Simulation summary

| Compound | Space group | Theory | Result | experiment |
|---|---|---|---|---|
| orthorhombic Ni2Si | - | r2SCAN meta-GGA | free-carrier plasma energy without interband screening 4.42 eV; minimum Drude plasma frequency over polarization directions 4.24 eV; lowest plasmon energy ħω_pl 21.58 eV; negative of the ratio of the real to the imaginary part of the permittivity at 633 nm 0.06; absorptance averaged over the solar spectrum in the opaque limit 44 %; daylight transmittance of a 10 nm film 28 % | plasma energy = 2.4 eV (optical) |
| cubic MgNi4Ag | F-43m | r2SCAN meta-GGA | D(E_F) 0.62 per eV per atom | - |
| rhombohedral Hf5S8 | R-3m | r2SCAN meta-GGA | mean atoms-in-molecules (AIM) basin volume for Hf 12.6 Å^3; mean atoms-in-molecules (AIM) basin volume for S 25.2 Å^3 | - |
| triclinic TlCaCo2Br8 | P-1 | r²SCAN+U+rVV10 shifted to the HSE06 gap | n_∞ 2.44; high-frequency dielectric constant ε_∞ 5.96; n(589 nm) 1.84; birefringence in the long-wavelength limit 0.691; birefringence Δn at 589 nm 0.285; energy at which direct absorption first reaches 1 per micrometre 0.70 eV | - |
| monoclinic PtAgAu | C2/m | r2SCAN meta-GGA | minimum Ag–Ag interatomic distance 2.79 Å; NN Pt–Au separation 2.79 Å | - |
| Sc4ZrNi | P4/mmm | r2SCAN meta-GGA | average partial charge on scandium by Bader partitioning 0.94 e; average partial charge on zirconium by Bader partitioning -1.56 e; average partial charge on nickel by Bader partitioning -2.21 e | - |
| orthorhombic Y7SbAs5 | Cmcm | r²SCAN+rVV10 | density of states at the Fermi energy including spin-orbit interaction 0.28 per eV per atom | - |
| cubic Rb2SiBr6 | Fm-3m | r²SCAN+rVV10 shifted to the HSE06 gap | α_direct at λ = 589 nm 0.00 per μm; theoretical maximum power conversion efficiency of a 0.5 μm thick solar cell from direct absorption 2.2 % | - |